C15H17FN2O5 (P21) / r2SCAN+rVV10 / average volume per atom: 9.1 Å³/atom
Bi2YbCaRb2 (#115) / r2SCAN+rVV10 / ⟨q_Bader⟩(Rb): 0.72 e / ⟨q_Bader⟩(Ca): 1.34 e / ⟨q_Bader⟩(Yb): 1.22 e / ⟨q_Bader⟩(Bi): -2.01 e
Fe5Ga2Al (I4/mmm) / r²SCAN / average volume per atom: 12.6 Å³/atom
C12H18Cl2N2O2 (#2) / r2SCAN+rVV10 / 24 component of the elastic stiffness tensor in Voigt notation: 0.0 GPa / 25 component of the elastic stiffness tensor in Voigt notation: 0.6 GPa / 26 component of the elastic stiffness tensor in Voigt notation: -1.7 GPa / 34 component of the elastic stiffness tensor in Voigt notation: -3.5 GPa / 35 component of the elastic stiffness tensor in Voigt notation: 3.5 GPa / 36 component of the elastic stiffness tensor in Voigt notation: -5.3 GPa
MgZn2BeO4 (I-42m) / r²SCAN / modulus of elasticity in shear: 61.6 GPa / elastic modulus (E): 164 GPa / Poisson ratio: 0.33 / density: 4.58 g cm⁻³ / incompressibility K: 158 GPa / elastic anisotropy index Aᵁ: 1.4
SrCaAg10 (Pmmm) / r²SCAN / ⟨q_Bader⟩(Sr): 1.43 e / ⟨q_Bader⟩(Ca): 1.47 e / ⟨q_Bader⟩(Ag): -0.29 e
VHf3C2As2 (#156) / r²SCAN / theoretical band-gap energy: 0.00 eV
Hf2WMn3 (R-3m) / r²SCAN / N(E_F) including spin-orbit coupling: 0.43 per eV per atom / E_coh (SOC): 5.01 eV per atom
C6H14F4HfN2O2 (C2/c) / r2SCAN+rVV10 / E_coh (SOC): 4.56 eV per atom
antiperovskite PdFe3N / r²SCAN / density of states at the Fermi level: 0.66 per eV per atom
CsU2P3O12 (#14) / r2SCAN+U / number of electrons in occupied 5p states per Cs atom: 6.0 / mean energy of the filled cesium 5p states measured from the valence band edge: -7.78 eV / number of electrons in occupied 6d states per U atom: 1.4 / mean energy of the filled uranium 6d states measured from the valence band edge: -5.60 eV / number of electrons in occupied 5f states per U atom: 2.7 / mean energy of the filled uranium 5f states measured from the valence band edge: -1.09 eV
Ir6Zn5Ga (Immm) / r²SCAN / spectral width of the hyperbolic regime: 0.00 eV / average interband contribution to Im(ε) in the 800–2500 nm range: 12
IrNiMnV (#47) / r²SCAN / 44 component of the elastic stiffness tensor in Voigt notation: 156 GPa / 55 component of the elastic stiffness tensor in Voigt notation: 142 GPa / 66 component of the elastic stiffness tensor in Voigt notation: 111 GPa
Zr2PdPtAl2 (P-6m2) / r²SCAN / orbital-resolved DOS at E_F for Zr 4d (eV⁻¹ per Zr atom): 0.86 / orbital-resolved DOS at E_F for Pd 4d (eV⁻¹ per Pd atom): 0.21 / orbital-resolved DOS at E_F for Pt 5d (eV⁻¹ per Pt atom): 0.26 / orbital-resolved DOS at E_F for Al 3p (eV⁻¹ per Al atom): 0.42
Nb2Mo (I4/mmm) / r²SCAN / spectral width of the hyperbolic regime: 0.00 eV / average interband contribution to Im(ε) in the 800–2500 nm range: 36
IrRuSrP2 (#119) / r²SCAN / color coordinate L*: 71 / a* value: 1 / b*: 7 / C*: 7